Task: estimate the SG4 result for a neutral W interstitial in TaW3S7Se (Cm) (24-atom cell) (remark: doubtful: the average over energy may be far from the value at the Fermi level itself, and can even change the other way).
Answer: average DOS within approximately ±0.4 eV of the Fermi level 0.204 states/eV per atom

Q: What does AM05 give for the point defect Va_Se× (next to 2 Cd, 1 Hg and 1 Zn) in CdHgZn2Se4 (#6) (32-atom simulation cell)?
A: The theoretical largest spacing between adjacent energy levels near the Fermi level is 1.046 eV and the theoretical electronic gap between occupied and empty levels is 1.046 eV.

Q: What does DD-r²SCANH give for P substituting for S (2-fold site) in PdGeS2Se (C2/m) (1 in 12)?
A: The theoretical largest spacing between adjacent energy levels near the Fermi level is 1.556 eV, the theoretical electronic gap between occupied and empty levels is 1.556 eV, the total magnetic moment per cell is 1 Bohr magnetons and the maximum spin magnetic moment on a single atom is 0.476 Bohr magnetons.

Task: estimate the r²SCAN+rVV10 result for MoPtNi4 (#216).
Answer: average DOS within approximately ±0.4 eV of the Fermi level 0.944 states/eV per atom

Q: What does HISS give for the (110) surface of FeF2 (C2/m) (12.0 Å film) (remark: not the ground state)?
A: The net spin moment is 1.33 μB per atom.

Q: What does PBEsol give for the (10-10) surface of MnCu4In (P63mc) (4.2 Å film)?
A: The surface energy σ is 1.47 J m-2.

Task: estimate the PBEsol result for TiNb (#221).
Answer: mean atomic volume 16.8 Å3/atom

Task: estimate the HSE06 result for the TiMnIrSn(110) surface (#216) (film thickness 8.7 Å) (remark: doubtful).
Answer: work function φ 4.42 eV

Task: estimate the PET-MAD-S 1.6 (machine-learned potential) result for the point defect Ag_Mg in NaMgSb (#129) (1 out of 16).
Answer: substitution energy 1.06 eV

Q: What does PBEsol give for the point defect In_Al (site 6 of 9) in Pt4Cu2Al9 (#156) (1 out of 27)?
A: The substitution energy is 0.78 eV.

Task: estimate the HSE06 result for Ta2Mo2S3Se5 (#156).
Answer: average DOS within approximately ±0.4 eV of the Fermi level 0.308 states/eV per atom

Task: estimate the vdW-DF3-opt1 result for Y8PtP3Te4 (#166) (remark: doubtful: it includes the strain energy of another functional's geometry).
Answer: ΔH_f -1.54 eV per atom

Task: estimate the PBEsol result for PbSnSSe (#11).
Answer: frequency of the lowest Γ-point optical mode (negative values denote imaginary frequencies) 42.00 cm-1

Task: estimate the r2SCAN result for a neutral O interstitial in Hf6GeAs2 (P31m) (27-atom cell).
Answer: greatest distance moved by any host atom 0.241 Å

Task: estimate the MACE-MPA-0 (machine-learned potential) result for the Rh3NiGa2(11-20) surface (#164) (film thickness 6.3 Å).
Answer: surface energy σ 1.64 J m-2

Task: estimate the MACE-MPA-0 (machine-learned potential) result for HfZr3O8 (#89) (remark: doubtful: the cell and its end members may not have kept one structure).
Answer: mixing enthalpy with respect to P4/nbm ZrO2 and P4/nbm HfO2 3.270 meV atom⁻¹